Simulation summary

Q: What does EAM (force field) give for hcp silver (P6₃/mmc)?
A: The elastic constant C44 is 22.19 GPa, the Poisson's ratio (Hill average) is 0.369, the longitudinal speed of sound in a polycrystal is 3.733 km/s, the transverse speed of sound in a polycrystal is 1.700 km/s and the elastic Debye temperature is 221.0 K.
Experiment gives Ag (Fm-3m) a longitudinal speed of sound of 3.65 km/s (isotropic) and a transverse speed of sound of 1610 m/s (298 K). Experiment gives Ag (fcc, Fm-3m) a Poisson's ratio of 0.367 and a Debye temperature of 226 K (calorimetric, low-temperature limit).

Q: What does DFT-PBEsol give for Ti3Mn3O (P-31m) (2 + 2 superlattice)?
A: The density of states within about 0.4 eV of the Fermi level is 0.984 states/eV per atom, the spin polarisation near the Fermi level is -4.08 % and the largest spin moment on one atom is 2.820 μB.

Q: What does GFN1-xTB (tight binding) give for In4P2AsSb (I-4)?
A: The volume is 28.6 Å³ per atom.

Q: What does HLE17 give for V3Mo3Sn2 (R-3) (2 + 2 superlattice)?
A: The density of states within about 0.4 eV of the Fermi level is 0.751 states/eV per atom.

Task: estimate the r2SCAN+D3(BJ) result for 1T-vanadium ditelluride (P3̄m1).
Answer: net magnetic moment 0.44 μB per atom

Task: estimate the DFT-PBEsol result for AsIn₂Sb (P4/nmm) (superlattice with a 2 + 2 repeat).
Answer: volume 25.1 Å³ per atom

Task: estimate the DFT (r2SCAN) result for Hf3Zr3PtPd (R-3) (2 + 2 superlattice).
Answer: density of states within about 0.4 eV of the Fermi level 0.979 states/eV per atom

Task: estimate the DFT-PBEsol result for As₂HgP₂Zn (R3m) (superlattice with a 2 + 2 repeat).
Answer: density 6.629 g/cm³, mean distance to the nearest neighbour 2.574 Å, lattice constant a 3.438 Å, lattice constant c 70.14 Å, mean distance from Hg to its 12 nearest neighbours 3.369 Å and mean distance from Zn to its 12 nearest neighbours 3.065 Å